gas-phase reaction AsMe2(OiPr) → AsMe2 + OiPr by PBE0-D3(BJ) → reactant As-O distance to the leaving group 1.805 Å, total Wiberg-Mayer bond order to the leaving ligand 0.80, relaxed stretching force constant of the bond being broken 326 N/m, Bader charge of the leaving ligand in the reactant -0.61 e, D_e to unrelaxed fragments 307 kJ mol⁻¹